Compound; Symmetry; Case; Method; (ρλ)_c [10⁻¹⁶ Ω m²]
rhombohedral TiCuW₂; R3m; lattice parameters set to TiCuAl₂ values; PBEsol; 20.86
hcp Mg; P63/mmc; -; PBE; 9.217
ZrPtSe4; P-3m1; -; PBE+D3(BJ); 105.8
tetragonal LaRu₂Si₂; I4/mmm; -; PBE; 9.599
tetragonal HfNi₂Si₂; I4/mmm; -; PBE; 7.397
tetragonal YRu₂Si₂; I4/mmm; -; PBEsol; 9.315
trigonal ReMoS₂Te₂; P3m1; -; PBE+D3(BJ); 336.5
tetragonal TaNbWC₃; I4mm; -; PBE; 10.91
hexagonal WC; P6̄m2; -; PBEsol; 28.13
tetragonal RuIrGeSi; P4mm; -; PBE; 10.05
tetragonal PdNiIn; P4/nmm; -; PBEsol; 8.986
tetragonal W₄Mo; I4/mmm; -; PBE; 8.512
tetragonal YCo₂Si₂; I4/mmm; lattice parameters set to LaCo₂Si₂ values; PBEsol; 10.80